Computed values

| compound | system | theory | remark | lower bound on log₁₀(r_TiSi2(001)/r_SiO2) at 150 °C | lower bound on log₁₀(r_TiSi2(001)/r_SiO2) at 250 °C | lower bound on log₁₀(r_TiSi2(001)/r_SiO2) at 350 °C | upper end of the estimated range of log10 of the TiSi2(001)-to-SiO2 uptake rate ratio at 150 °C | upper end of the estimated range of log10 of the TiSi2(001)-to-SiO2 uptake rate ratio at 250 °C | upper end of the estimated range of log10 of the TiSi2(001)-to-SiO2 uptake rate ratio at 350 °C |
|---|---|---|---|---|---|---|---|---|---|
| bare C54-TiSi2(001) versus amorphous SiO2 with 4.1 OH per nm² | initial uptake of tricarbonyl(trimethylenemethane)ruthenium after the inhibitor acetylacetone (enol) (100 Pa; a full layer wherever it stays), precursor at 10 Pa | transition-state theory on r2SCAN+rVV10 (no better than guessing on published processes) | this method missed its lab check on sticking probabilities; first steps on ideal surfaces, not a film's selectivity; one patch of a glass that a learned potential made; the limits are for a further step that takes 1 s or no time; the reference surface relaxed to a lower form; the slab has a lower form; this approach missed its lab check on selectivity; uptake on TiSi2(001) is rough | -24.7 | -20.1 | -17.0 | -18.8 | -13.9 | -9.7 |